Calculated properties

Q: What does LDA give for Hf2Ta2TeSe (space group Imma) (remark: doubtful: it includes the strain energy of another functional's geometry)?
A: The mixing enthalpy with respect to P4/nmm HfTaSe and P4/nmm HfTaTe is 6.669 meV per atom.